First-principles data

A neutral Cu-on-In antisite in In2Cu (space group Fm-3m) (24-atom cell, Cu-rich) was studied in DFT (PBEsol) (remark: doubtful), where its formation energy equals 0.80 eV.